Calculated properties

With r²SCAN+D3(BJ), we obtain for C7H4BrNS in #4 (at 4.5 GPa) a hole effective mass (harmonic mean over directions) of 1.838 m_e. Calculations on Ge6SnSe8 in #148 (+3.6% [1-100]/[0001] shear strain) with r²SCAN+rVV10 (remark: doubtful) yield a hole effective mass (harmonic mean over directions) of 0.880 m_e. With r2SCAN meta-GGA, we obtain for MgBe2Zn3Te6 in #156 a hole effective mass (harmonic mean over directions) of 0.358 m_e. With r2SCAN meta-GGA, we obtain for MgCd3Se3Te in #38 (in the unit cell of MgZn3Se3Te) (remark: doubtful: a control may not isolate what it is meant to, or may not be quite as described) a hole effective mass (harmonic mean over directions) of 0.332 m_e. Calculations on Cd2Hg3ZnS6 in P3m1 with r2SCAN meta-GGA yield a hole effective mass (harmonic mean over directions) of 0.257 m_e. With r2SCAN meta-GGA, we obtain for CaIn2SiO6 in #9 (at 6 GPa) (remark: doubtful) a hole effective mass (harmonic mean over directions) of 2.204 m_e. Calculations on Ca2LaNbO6 in #12 with DFT (PBEsol) yield a hole effective mass (harmonic mean over directions) of 2.184 m_e. Calculations on Na2ZnSnTe4 in #82 with r2SCAN meta-GGA yield a hole effective mass (harmonic mean over directions) of 0.451 m_e. With DFT (PBEsol), we obtain for Li2MnSnSe4 in I-4 (+3% biaxial strain in the (110) plane, other dimensions held) a hole effective mass (harmonic mean over directions) of 1.238 m_e, a maximum spin magnetic moment on a single atom of 4.157 μB, an E(ε) − E(0) of 9.773 meV atom⁻¹ and a ⟨σ∥⟩ (tension positive) of 2.068 GPa. Calculations on KNaZn3O4 in #8 with optB88-vdW (remark: doubtful) yield a hole effective mass (harmonic mean over directions) of 1.253 m_e. Calculations on BaPbSn2O6 in Amm2 (-0.5% biaxial strain in the (001) plane) with r2SCAN meta-GGA (remark: doubtful) yield a hole effective mass (harmonic mean over directions) of 1.267 m_e. With DFT (PBEsol), we obtain for SrSnHf2O6 in #123 (remark: doubtful) a hole effective mass (harmonic mean over directions) of 1.498 m_e. Calculations on C10H8N6 in #14 (+2.25% [100]/[010] shear strain) with rVV10 (remark: doubtful) yield a hole effective mass (harmonic mean over directions) of 3.103 m_e. Calculations on MgMnTeO6 in #149 (at 6 GPa) with DFT (PBEsol) (remark: not the ground state) yield a hole effective mass (harmonic mean over directions) of 2.800 m_e, a maximum spin magnetic moment on a single atom of 2.626 μB, a MCA energy (positive for easy-axis anisotropy) of 0.014 meV atom⁻¹, a MAE density (easy axis if positive) of 0.219 MJ/m³ and a mL (most magnetic element) of -0.020 μB. With r2SCAN meta-GGA, we obtain for an ultrathin sheet of ordered PbSe0.5Te0.5 (remark: doubtful) a hole effective mass (harmonic mean over directions) of 0.155 m_e. With MN15-L, we obtain for Se2S in #4 (ε_biax = -3.6% in the (001) plane, all other strains zero) a hole effective mass (harmonic mean over directions) of 1.091 m_e. With HLE17, we obtain for Na2Sb2TeSe3 in P1 a hole effective mass (harmonic mean over directions) of 0.412 m_e. With DFT (PBEsol), we obtain for MgZrN2 in I41/amd a hole effective mass (harmonic mean over directions) of 0.420 m_e, a GH of 139.8 GPa, a VRH Young's modulus of 339.5 GPa, a single-crystal elastic constant C11 of 417.4 GPa and a single-crystal elastic constant C12 of 126.9 GPa. With DFT (PBEsol), we obtain for NaCdF3 in Pm-3m (remark: doubtful) a hole effective mass (harmonic mean over directions) of 0.980 m_e. Calculations on thoreaulite (Ta2SnO6) (-1.5% (010) biaxial strain) with r2SCAN meta-GGA yield a hole effective mass (harmonic mean over directions) of 1.065 m_e, an E(ε) − E(0) of 3.897 meV atom⁻¹ and a ⟨σ∥⟩ (tension positive) of -3.241 GPa. With DFT-LDA, we obtain for C10H8Cl2F2N2Pt in #2 (at 1.5 GPa) (remark: doubtful) a hole effective mass (harmonic mean over directions) of 6.258 m_e. With r²SCAN+rVV10, we obtain for MnPb3O8 in R-3m (remark: doubtful) a hole effective mass (harmonic mean over directions) of 1.206 m_e. Calculations on Sr12Si3GeO4 in #6 ([001] axis strained by +3%, remaining dimensions unchanged) with DFT (PBEsol) yield a hole effective mass (harmonic mean over directions) of 0.156 m_e, an E(ε) − E(0) of 5.437 meV atom⁻¹ and a stress along the uniaxial loading direction (positive for tension) of 2.276 GPa. With r2SCAN meta-GGA, we obtain for BaSrLaTaO6 in #8 ([001] axis strained by +3%, remaining dimensions unchanged) (remark: doubtful) a hole effective mass (harmonic mean over directions) of 3.151 m_e. With r²SCAN+D3(BJ), we obtain for C10H12P2O4 in #2 a hole effective mass (harmonic mean over directions) of 2.110 m_e. With r2SCAN meta-GGA, we obtain for Ba4YAsO8 in Cmmm a hole effective mass (harmonic mean over directions) of 2.543 m_e. Calculations on ordered Ga0.5Al0.5P in #156 (+1% (0001) biaxial strain) with GLLB-SC yield a hole effective mass (harmonic mean over directions) of 0.415 m_e. With DFT (PBEsol), we obtain for Mn2GeSe4 in #121 (-0.8% strain applied along the [001] axis) (remark: doubtful) a hole effective mass (harmonic mean over directions) of 2.387 m_e. Calculations on CsIF6 in #166 with DFT-LDA yield a hole effective mass (harmonic mean over directions) of 3.680 m_e. With BLYP+D3(BJ), we obtain for Al3Ga3S6TeSe2 in #8 (+1% (001) biaxial strain) a hole effective mass (harmonic mean over directions) of 0.827 m_e. With GLLB-SC, we obtain for Ta2MoO8 in #35 (at 10 GPa) a hole effective mass (harmonic mean over directions) of 2.304 m_e. Calculations on ZnMgAsO4F in C2/c with r2SCAN meta-GGA (remark: doubtful) yield a hole effective mass (harmonic mean over directions) of 2.791 m_e.